DFT results

At the PET-OMat-S (machine-learned potential) level, HfZrTi2O8 (P1) shows a mixing energy relative to ZrTiO4 and HfTiO4 in the Pc structure of 0.233 meV per atom.